transition-state theory on HSE06-D3(BJ)//r²SCAN+rVV10 predicts that tricarbonyl(1,3-cyclohexadiene)ruthenium adsorbed on a full inhibitor layer of (dimethylamino)trimethylsilane (bound by SiMe3(NMe2) + H* → SiC3H9* + C2H7N; 0.7 per nm²) on methylated amorphous SiO2 with 2.8 Si-CH3/nm² and 1.4 OH/nm² (model of SiOCH) (in-plane cell area 1.45 nm², pressure of the gas 10 Pa) (remark: not checked against measurements; one patch of a glass that a learned potential made; the slab may have a lower form; with estimated vibrations) has a log10(θ) at adsorption-desorption equilibrium for the intact molecule, 250 °C, reactions ignored of -8.3.
transition-state theory on ωB97M-V//r²SCAN+rVV10 predicts that tricarbonyl(2,3-dimethylbutadiene)ruthenium adsorbed on a full inhibitor layer of acetic acid (bound by AcOH + NH2* → C2H3O2* + NH3; 4.3 per nm²) on a-Si3N4 with 4.3 NH2/nm² and 4.3 NH/nm² (in-plane cell area 1.16 nm², pressure of the gas 10 Pa) (remark: not checked against measurements; one patch of a glass that a learned potential made; the slab has a lower form; with estimated vibrations) has a log10(θ) at adsorption-desorption equilibrium for the intact molecule, 250 °C, reactions ignored of -7.7.
transition-state theory on ωB97M-V//r²SCAN+rVV10 gives dimethylbis(methylcyclopentadienyl)hafnium adsorbed on OH-terminated amorphous Al2O3 (7.2 OH nm⁻²) (in-plane cell area 2.22 nm², pressure of the gas 10 Pa) (remark: not checked against measurements; includes a surface proton's move; one patch of a glass that a learned potential made; the slab has a lower form) a log10(θ) at adsorption-desorption equilibrium for the intact molecule, 250 °C, reactions ignored of -4.2.
transition-state theory on optB88-vdW//r²SCAN+rVV10 gives dichlorobis(cyclopentadienyl)hafnium adsorbed on a full inhibitor layer of (dimethylamino)trimethylsilane (bound by SiMe3(NMe2) → SiC5H14N* + ½ H2; 2.0 per nm²) on clean (110) surface of tungsten (in-plane cell area 1.48 nm², pressure of the gas 10 Pa) (remark: not checked against measurements; with estimated vibrations) a log10(θ) at adsorption-desorption equilibrium for the intact molecule, 250 °C, reactions ignored of -7.4.
transition-state theory on optB88-vdW//r²SCAN+rVV10 gives bis(cyclopentadienyl)dimethylhafnium adsorbed on a full inhibitor layer of pyridine (bound by pyridine → pyridine*; 2.5 per nm²) on clean (0001) surface of ruthenium (in-plane cell area 1.57 nm², pressure of the gas 10 Pa) (remark: not checked against measurements; with estimated vibrations) a log10(θ) at adsorption-desorption equilibrium for the intact molecule, 250 °C, reactions ignored of -6.2.
transition-state theory on r²SCAN+rVV10 gives MoO2Br2 adsorbed on a full inhibitor layer of acetic acid (bound by AcOH → C2H3O* + O* + ½ H2; 3.9 per nm²), less one molecule per cell, on clean (110) surface of molybdenum (in-plane cell area 1.54 nm², pressure of the gas 10 Pa) (remark: not checked against measurements; with estimated vibrations) a log10(θ) at adsorption-desorption equilibrium for the intact molecule, 400 °C, reactions ignored of 0.0.
transition-state theory on r²SCAN+rVV10 gives bis(cyclopentadienyl)dihydridomolybdenum adsorbed on a full inhibitor layer of acetic acid (bound by AcOH → C2H3O2* + ½ H2; 5.6 per nm²) on bare TiN(100) (1.78 nm² cell, gas at 10 Pa) (remark: not checked against measurements; with estimated vibrations) a log10(θ) at adsorption-desorption equilibrium for the intact molecule, 250 °C, reactions ignored of -8.6.